Computed values

compound & symmetry & case & theory & result \\
\hline
MgV$_2$Rh$_3$ & #123 & (101) surface, 10.9 Å thick layer & r²SCAN & mean distance to the nearest neighbour 2.484 Å; distance between the film's outermost nuclei 9.773 Å; shortest distance between two atoms 2.338 Å \\
MoIr$_2$Rh$_4$Ga & #123 & - & r²SCAN & elastic Debye temperature 438.7 K \\